{"compound": "LuHBrI", "space_group": "P-3m1", "method": "PET-MAD-S 1.6+D3(BJ) (machine-learned potential)", "remark": "without LO-TO splitting", "top optical phonon [cm⁻¹]": 1068}